Calculated properties

GaAs, chromium atom occupying a gallium lattice site, most stable geometry for each charge state by r²SCAN -> (0/−) acceptor level above the valence band 0.66 eV, pressure coefficient of the energy separation from the VBM up to the (0/-1) level 13 meV/GPa, pressure coefficient of E_C − ε(0/-1) 97 meV/GPa [expt.: GaAs (F-43m): defect level above the valence band 0.75 eV (for Cr, acceptor)]
slab model of the orthorhombic Pca21 HfO2 (011) surface (free-standing, 8 cation layers), polar axis along c, each face with 3 extra O in peroxide form per 37 Å² surface cell by LDA on r²SCAN+rVV10 geometries (remark: not checked against measurements; includes the effect of the field from its faces' net charge; the bare film is only metastable) -> chemisorption energy per O from O2 as a peroxo species on the bare film (negative when favoured) 0.053 eV
aqueous equilibrium [In(C4H4O6)(H2O)4]⁺ + H2O ⇌ [In(C4H4O6)(OH)(H2O)4] + H⁺, ligand, in any protonation state: L-tartrate by r²SCAN-D4/SMD//B3LYP-D4 with 12 explicit outer waters (remark: the same calculation in ωB97M-V/SMD missed its lab check; the method's mean absolute error on like measurements is 2.6 log units) -> −log K_a at 25 °C -0.5
wurtzite GaN (P63mc), Be on Ga's site next to P on N's site, in its lowest form at each charge by r²SCAN (remark: not checked against measurements) -> defect relaxation volume for q = 0 6.1 Å³, strain derivative of the formation energy in charge state 0 under tensile biaxial strain in the (001) plane -91 meV/%, strain derivative of the defect formation energy for uniaxial stress along [100] (tensile strain positive), charge state 0, minimum over defect orientations -45 meV/%, rate of change of the formation energy with uniaxial-stress tensile strain along [100], q = 0, highest value over orientations -24 meV/%
theta-Al2O3, complex formed by a hafnium atom occupying an aluminum lattice site and the aluminum vacancy, charge +1, spin 3/2, on the Al site with 4 O at a mean 1.77 Å and the Al site with 4 O at a mean 1.77 Å, about Cs symmetry, nucleus: O with 2 Al at 1.80 to 1.89 Å, with the most spin, mean of 2 alike by HSE06 (remark: the ground state is unsure) -> ¹⁷O isotropic hyperfine coupling constant -17.5 MHz, ¹⁷O dipolar hyperfine coupling T (A∥ = a_iso + 2T) -42.4 MHz, nuclear quadrupole coupling constant of ¹⁷O -14.2 MHz, electric field gradient asymmetry parameter 0.39, spin density integrated over the atom's Voronoi cell 0.836 electrons, site-projected net spin of s character (PAW sphere) 0.013 electrons
MgO, complex formed by a boron atom occupying a magnesium lattice site and a titanium atom occupying a magnesium lattice site, charge +1, C1 symmetry, local vibrational mode: the 4th highest of 4 by r²SCAN -> mode kinetic energy fraction on the defect B 0.56, squared amplitude of the normalised mass-weighted eigenvector on one O atom at a distance of 1.39 Å from the defect B 0.09, proportion of the vibrational mode's kinetic energy carried by an O neighbour 1.41 Å away from the B of the defect (greater share of 2 such neighbours) 0.08, kinetic energy distribution (KED) fraction for the more weakly contributing of 2 O atoms located 1.41 Å from the defect B 0.07, fraction of the mode's kinetic energy on a Mg atom 2.40 Å from the defect's B atom 0.02, vibration angle of the defect's B atom from a ⟨111⟩ direction 2 degrees
interstitial H defect near the a-SiO2/β-Ga2O3 interface with (010) orientation, 5.3 Å into the β-Ga2O3 from interface 2, bonded to 1 O at charge +1, bonded to 1 O at charge -1 by r²SCAN (remark: one site in one model; shallow levels aren't counted) -> stable charge across the gap of β-Ga2O3 1 e
Ti2N (P42/mnm), Sb migration by the vacancy mechanism, on Ti's site, paired with a vacancy of Ti by r²SCAN (remark: not checked against measurements; activation energies built on it missed their lab check) -> migration barrier in all three dimensions 2.80 eV, peak energy of the highest impurity–vacancy exchange step, measured from the most strongly bound impurity–vacancy pair 2.21 eV
Pd at the Σ13 (431)[-111] symmetric tilt grain boundary in fcc Cu, most stable site, one solute atom per 0.98 nm² by r²SCAN -> distance from the Pd solute to the nearest Cu atom 2.55 angstrom, Bader partial charge of the Pd impurity atom -0.31 e, Voronoi volume of the Pd solute 14.3 Å³
reconstructed a-InGaZnO4 surface with OH, where Br has displaced OH at 1.7 per square nanometre, recoil ejection of Br from the surface, Br coordinated to 1 Ga of the surface, topmost atom 0.85 Å higher, Br kicked straight out along the normal, lateral cell area 1.16 nm², 0 K by r²SCAN molecular dynamics (remark: not checked against measurements; a learned potential made the glass) -> critical recoil energy 4.93 eV, E_th(recoil)/E_removal(frozen atoms) 1.23
AlSb (F-43m), H on Sb's site, neutral, H relaxed off the site, like an interstitial beside a vacancy by PBEsol (partly with r²SCAN force constants) + T-matrix (remark: not checked against measurements; rough, as an atom is too loosely held to be harmonic) -> lowest phonon scattering resonance frequency (sharp or broad) from phase-shift analysis 0.85 THz
clean Pt(111) surface, C atom (in C2H5Zn; bonded to 3 H and C) of the adsorbed product of the step ZnEt2 → ZnEt* + Et*, θ = 0.94 nm⁻² by r²SCAN ΔSCF on r²SCAN+rVV10 geometries (remark: its lab check passed, but had no case like this; the program warned about the relaxation's electronic state; the product may have lower forms) -> E_B(C 1s) (E_F = 0, calibrated to one experimental line) 283.66 eV
reaction of SiF(OH)2(CH3) with H2O2 in water to give SiF(OH)2(OCH3) and H2O, in pure water, 1 M undissociated molecules, continuum solvation only by r²SCAN-D4/SMD//B3LYP-D4 (remark: checked against only a few measurements) -> ΔG_rxn at 25 °C -318.2 kJ/mol
hexagonal La2O3 (P-3m1, No. 164), complex formed by a silicon atom occupying a lanthanum lattice site and the oxygen vacancy, charge +1, at a 4-fold site of O, C1 but nearly Cs symmetry, local vibrational mode: the 3rd highest of 3, mainly a stretch of O-Si by r²SCAN (remark: its lab check passed, but had no case like this) -> ²⁸Si→³⁰Si isotope shift of the harmonic frequency for the defect's Si atom -7.4 cm-1, change in harmonic vibrational frequency on ¹⁸O labelling of one ¹⁶O lying 1.73 Å from the Si of the defect -16.4 cm-1
initially clean Ru(0001) with 4.0 O atoms added per nm², recoil ejection of Ru from the surface, one trajectory following a 9.804 eV push of Ru directly away from the surface along its normal, 9 Ru-Ru and 1 Ru-O bonds holding it, 1.13 Å beneath the uppermost atom, 0.76 nm² cell at 0 K by r²SCAN molecular dynamics -> spin moment inside the atomic spheres of the ruthenium at 127.15 fs 3.14 μB, spin moment inside the atomic spheres of the ruthenium at 163.15 fs 3.30 μB
amorphous ternary oxide containing indium and zinc in a mole ratio of 1 to 1, O atom (neighbours Zn at 1.98 Å (which has 4 O), Zn at 2.00 Å (4 O), In at 2.10 Å (4 O), In at 2.39 Å (6 O)), defect-free quenched configuration #6, spectral broadening 1 eV, measured ZnO peak used as the energy calibration standard by LAK with a full core hole on r²SCAN geometries (remark: not checked against measurements; a learned potential made the glass) -> σ_peak (O K-edge absorption, 1st of 3 peaks) 1.08 Mb, X-ray absorption cross-section σ at the 2nd of 3 O K-edge peaks 0.53 Mb, O K-edge XANES intensity at the top of peak 3 of 3 (as a cross section) 0.49 Mb